| compound | symmetry | case | theory | remark | result |
|---|---|---|---|---|---|
| SrCaSb | I4/mmm | Si substituting for Sb, 1 in 10 | r2SCAN+rVV10 | - | calculated highest occupied to lowest unoccupied eigenvalue gap 0.000 eV |
| orthorhombic Ag₃PTe₄ | Pmn2₁, No. 31 | Br replacing Te (BrTe) (site 3 of 3), Br doping level: 12.5% | HSE06 hybrid DFT | - | calculated highest occupied to lowest unoccupied eigenvalue gap 0.000 eV |
| trigonal BaRuSbO₆ | P312, No. 149 | neutral H at an interstitial site (Hᵢ), 27 atoms per supercell | HSE06 hybrid DFT | - | calculated highest occupied to lowest unoccupied eigenvalue gap 1.067 eV; total magnetic moment per cell 8 Bohr magnetons; maximum spin magnetic moment on a single atom 2.132 Bohr magnetons |
| rhombohedral In₈P₃As₄Sb | R3m, No. 160 | neutral In vacancy (VIn) (site 8 of 8), 48 atoms per supercell | HSE06 hybrid DFT | doubtful: the moment doesn't fit the electron count, so bands are partly filled on this k-mesh | calculated highest occupied to lowest unoccupied eigenvalue gap 0.000 eV; total magnetic moment per cell 2 Bohr magnetons; maximum spin magnetic moment on a single atom 0.546 Bohr magnetons |
| orthorhombic RbIO₂F₂ | Pca2₁, No. 29 | neutral F vacancy (VF) (3-fold site), 24 atoms per supercell | DFT (PBEsol) | - | calculated highest occupied to lowest unoccupied eigenvalue gap 0.309 eV |
| rhombohedral SnGe₁₄Si | R3m, No. 160 | neutral Ge vacancy (VGe) (site 9 of 14), 48 atoms per supercell | HSE06 hybrid DFT | - | calculated highest occupied to lowest unoccupied eigenvalue gap 0.000 eV; maximum spin magnetic moment on a single atom 0.000 Bohr magnetons |
| chalcopyrite CuInSe₂ | I4̄2d, No. 122 | Rh replacing In (RhIn), substituted fraction x = 1/8 | HSE06 hybrid DFT | - | calculated highest occupied to lowest unoccupied eigenvalue gap 0.000 eV |
| monoclinic NaVF₄ | P2₁/c, No. 14 | Cl replacing F (Cl(F)) (site 3 of 4), substituted fraction x = 1/32 | B3LYP | - | calculated highest occupied to lowest unoccupied eigenvalue gap 3.209 eV; total magnetic moment per cell 16 Bohr magnetons; maximum spin magnetic moment on a single atom 1.629 Bohr magnetons |
| orthorhombic Ba₃Ti₂PbO₉ | Amm2, No. 38 | neutral native Pb interstitial (Pbᵢ), 30 atoms per supercell | TASK | doubtful: the moment doesn't fit the electron count, so bands are partly filled on this k-mesh | calculated highest occupied to lowest unoccupied eigenvalue gap 0.000 eV |
| CaAlSiN3 | P21 | neutral Si vacancy, 36-atom cell | DD-r2SCANH | - | calculated highest occupied to lowest unoccupied eigenvalue gap 2.368 eV; total magnetic moment per cell 4 Bohr magnetons; maximum spin magnetic moment on a single atom 0.598 Bohr magnetons |
| In5GaP4Sb2 | Pm | Sn substituting for In (site 1 of 5), 1 in 10 | mBEEF | - | calculated highest occupied to lowest unoccupied eigenvalue gap 0.000 eV |
| monoclinic InAl₃AsSb₃ | Pm, No. 6 | neutral In vacancy (VIn), 32 atoms per supercell | DFT (PBEsol) | - | calculated highest occupied to lowest unoccupied eigenvalue gap 0.000 eV |
| monoclinic LaScO₃ | P2₁/m, No. 11 | neutral La vacancy (VLa), 30 atoms per supercell | HISS | - | calculated highest occupied to lowest unoccupied eigenvalue gap 2.902 eV; total magnetic moment per cell 3 Bohr magnetons; maximum spin magnetic moment on a single atom 0.851 Bohr magnetons |
| triclinic CdIn₂SeTe₃ | P1, No. 1 | neutral In vacancy (VIn) (site 1 of 2), 35 atoms per supercell | HSE06 hybrid DFT | - | calculated highest occupied to lowest unoccupied eigenvalue gap 0.000 eV |
| monoclinic Mg₁₆O₄AsS₁₁ | Cm, No. 8 | - | r2SCAN meta-GGA | - | calculated highest occupied to lowest unoccupied eigenvalue gap 0.962 eV |
| monoclinic Pb₄Sn₃S₄Se₃ | Cm, No. 8 | As replacing S (AsS) (site 3 of 4), substituted fraction x = 1/12 | HSE06 hybrid DFT | - | calculated highest occupied to lowest unoccupied eigenvalue gap 0.000 eV |